DFT results

* MoNbZr [Imma, #74], neutral molybdenum-on-zirconium antisite (Mo_{Zr}), 36-atom simulation cell: PBEsol density of states within about 0.4 eV of the Fermi level 0.947 states/eV per atom
* AlAuCaSr [Amm2, #38], neutral calcium vacancy defect (Vac_{Ca}), vs. pure elements, 24 atoms/cell: HSE06 (remark: doubtful: it includes the strain energy of another functional's geometry) formation energy 1.75 eV
* Ga2InMg5 [C222, #21]: MACE-MPA-0 (machine-learned potential) volume 21.5 Å³ per atom
* Ti2InGa [P4/mmm], neutral In vacancy, 32-atom cell: r2SCAN mean outward shift of the defect site's first shell of neighbours -0.035 Å, largest shift of a host atom 0.118 Å
* AgCo2Nb4 [Cmmm, #65]: r2SCAN mean distance from Ag to its 12 nearest neighbours 2.741 Å
* MgAs2O6(11-20) [P-31m, #162], 9.6 Å thin film: r2SCAN+D3(BJ) (remark: doubtful: it includes the strain energy of another functional's geometry) surface energy 1.65 J/m²
* Zr2CuSi4 [Cmcm]: r2SCAN theoretical band gap 0.00 eV
* Mo3Nb2HfN6 [P312, #149]: r2SCAN lattice constant a 5.039 Å, lattice constant c 5.759 Å